Calculated properties

1. α-AlF$_{3}$(01$\bar{1}$2) carrying one AlF$_{3}$ adspecies, reaction Al* + 3 F* + 3 HI(g) → AlI3(g) + 3 HF(g) at the added Al atom (originally bonded to 5 F), 1.92 nm² cell: ωB97M-V//r2SCAN+rVV10 (remark: r2SCAN+rVV10 missed its lab check on which materials etch) overall reaction energy per atom removed 4.28 eV
2. β-ZrF4(100), reaction Zr* + 4 F* + 2 SiBr4(g) → Zr vacancy + ZrF2Br2(g) + 2 SiFBr3(g) at a top Zr atom (originally bonded to 6 F), 1.54 nm² cell: r2SCAN+rVV10 (remark: this method missed its lab check on which materials etch) overall reaction energy per atom removed 2.71 eV